With DFT (r2SCAN), we obtain for Ru2ZnGa2 [P4/mbm] an electrons per atom (filled shells, Ru 4d) of 7.6, a band centre from the Fermi level (filled shells, Ru 4d) of -2.20 eV, an electrons per atom (filled shells, Zn 3d) of 9.9, a band centre from the Fermi level (filled shells, Zn 3d) of -7.08 eV, an electrons per atom (filled shells, Ga 4s) of 1.1 and a band centre from the Fermi level (filled shells, Ga 4s) of -7.03 eV.
With DFT (r2SCAN), we obtain for Au2ZnSn2 [#11] a nearest neighbours (Zn–Zn) of 2.61 Å, a nearest neighbours (Au–Zn) of 2.64 Å and a nearest neighbours (Au–Sn) of 2.81 Å.
With DFT (r2SCAN), we obtain for RhPdZnSn [#119] an electrons per atom (filled shells, Rh 4d) of 8.6, a band centre from the Fermi level (filled shells, Rh 4d) of -2.69 eV, an electrons per atom (filled shells, Pd 4d) of 9.4, a band centre from the Fermi level (filled shells, Pd 4d) of -3.87 eV, an electrons per atom (filled shells, Zn 3d) of 10 and a band centre from the Fermi level (filled shells, Zn 3d) of -7.88 eV.
Calculations on BaMgIrO6 [#149] with DFT (r2SCAN) yield a bulk over shear modulus of 2.57, a longitudinal sound speed of 4.45 km/s, a transverse sound speed of 2.25 km/s, a mean sound speed of 2.53 km/s, a Debye temperature of 305 K and a minimum lattice thermal conductivity of 0.82 W/(m K).